Formula  Symmetry  System  Functional  Remark  Result
bimolecular gas-phase exchange ZrH₂F₂ + AlH₃ → ZrH₃F + AlH₂F  -  -  collision-limit rate theory on r²SCAN-D4//ωB97X-D3(BJ)  not checked against measurements; no saddle was found, and the real rate may be far lower; the pair may be trapped as a complex  log10 of an upper bound on the rate constant in cm³ molecule⁻¹ s⁻¹ (100 °C, high-pressure limit) -17.1; log10 of an upper bound on the rate constant in cm³ molecule⁻¹ s⁻¹ (200 °C, high-pressure limit) -15.4; log10 of an upper bound on the rate constant in cm³ molecule⁻¹ s⁻¹ (300 °C, high-pressure limit) -14.2; log10 of an upper bound on the rate constant in cm³ molecule⁻¹ s⁻¹ (400 °C, high-pressure limit) -13.4
SnO₂(110) (rutile, fluorinated, F coverage 9.3 nm⁻²)  -  reaction Sn(C2H5)4* → Sn vacancy + Sn(C2H5)4(g) at a top Sn atom (originally bonded to 5 O and 1 F), cell area 1.29 nm²  r²SCAN+rVV10  not checked against measurements; a state may be metastable; sensitive to the slab's thickness  desorption energy of the etch product 1.13 eV
amorphous indium-gallium oxide (2:1 In:Ga)  -  mean spectrum of 8 random O atoms, undefected host, quenched structure no. 6, broadening width 1 eV, energies corrected to reproduce the experimental peak in ZnO  LAK with a full core hole on r²SCAN geometries  such values missed their lab check; a learned potential made the glass  onset of the O K-edge absorption (where the cross-section reaches 0.25 Mb) 531.62 eV; centroid of the O K-edge absorption (over 528 to 548 eV) 538.35 eV; peak energy of the O K-edge absorption (1st of 2 peaks) 533.4 eV; peak energy of the O K-edge absorption (2nd of 2 peaks) 538.4 eV
reaction Si₂Cl₆* → 2 SiCl₃* on Si-terminated CoSi₂(111) precovered with 3.6 CO per nm²  -  A = 1.12 nm²  RPBE//rev-vdW-DF2  only an estimate, as no saddle converged; the reactant is unbound in this method, so this means little  activation barrier from the adsorbed reactant 2.20 eV
aqueous [Fe(C₆H₁₉N₄)(OH)(H₂O)₂]³⁺ ion  -  distorted octahedral, sextet, ligand bound by 3 amine N, protonated at amine N; ligand, in any protonation state: triethylenetetramine  B3LYP-D4/C-PCM with no outer waters  -  highest harmonic wavenumber 3811 cm-1
clean TiC(100) surface  -  ordered monolayer of the carboxylic acid C7H6O2 (R-COOH → RCOO* + ½ H2, R = phenyl), molecular coverage 4.29 nm⁻², 2 per periodic cell  rev-vdW-DF2  this kind of calculation missed its lab check; such tilts were far too large  mean tilt of the tails from the surface normal 6 degrees
the reaction Si3H8* → SiH3SiHSiH3* + H* on Co/Si-terminated CoSi(100) precovered with 3.2 Me-amd per nm²  -  1.56 nm² cell, Me-amd: N,N'-dimethylacetamidinate  harmonic transition-state theory on r²SCAN+rVV10//rev-vdW-DF2  the same calculation in rev-vdW-DF2 missed its lab check on clean surfaces' barriers; it may split as it lands; the layer has a lower arrangement that the search missed; the barrier may be far too high, as the path may not begin at the reactant's lowest pose; the slab's lower magnetic state isn't used  log10 of the forward rate constant in s⁻¹ (200 °C) 3.5; log10 of the forward rate constant in s⁻¹ (300 °C) 4.8; log10 of the forward rate constant in s⁻¹ (400 °C) 5.7
bare monoclinic-phase ZrO₂ (1̄11) substrate  -  C atom (bonded to 2 H, C and S) of intact adsorbed BuSH, adsorption density 0.75 nm⁻²  r²SCAN ΔSCF on r²SCAN+rVV10 geometries  its lab check passed, but had no case like this; at best metastable, as a reacted form is lower  core-level C 1s binding energy (from the vacuum level of the adsorbate-free surface, calibrated to one measured line) 290.70 eV
Si(110) slab with H atoms on the remaining surface sites  -  band of the antisymmetric Si-H stretch of SiH3 bonded to Si (one mode per cell) at the reacting site before the step SiH3* → SiH* + H2(g) (at two bonded surface atoms (Si-SiH3 and Si-H)), simulation cell of 1.3 nm²  r²SCAN+rVV10  not checked against measurements  infrared intensity (per cell, field normal to the surface) 0.1 km/mol
α-Al2O3  R-3c  Ge on Al's site next to Hf on Al's site, charge -2, atom: Hf with 6 O at 1.98 to 2.21 Å, part of the defect  r²SCAN ΔSCF  such values missed their lab check, which had only other elements; the frozen core may make Hf's shifts 10 to 20% too large; less sure, as charge may have moved towards the hole  core-level Hf 4f binding-energy shift (relative to Hf on Al's site at charge +1) -2.87 eV; final-state (screening) part of the Hf 4f shift (relative to Hf on Al's site at charge +1) -0.45 eV
hydroxylated β-Ga2O3(010), with 5.8 terminal OH and 5.8 bridging OH per nm²  -  surface O atom (bonded to 2 Ga, and to Al of the adsorbate; 1.8 Å below the adsorbate-free surface's top heavy atom) beside the adsorbed product of the step O-H* + AlMe3 → O-AlMe2* + CH4, coverage 0.73 per nm²  r²SCAN+rVV10  the product may have lower forms  shortest bond length O-Ga 1.81 Å; longest bond length O-Ga 1.92 Å; bond length O-Al (to the adsorbate) 1.87 Å
glassy In₂O₃  -  O atom (bonded to 4 In; 3.33 Å from the defect) at an O vacancy (charge 0; the missing O was bonded to 4 In; nearest metals In at 1.7 Å, In at 2.2 Å, In at 2.3 Å, In at 2.6 Å and In at 3.8 Å)  HSE06 on r²SCAN geometries  such values missed their lab check; a learned potential made the glass; it may ionize in a larger cell; includes a lasting rearrangement of the glass  quadrupole coupling C_Q of ¹⁷O 1.82 MHz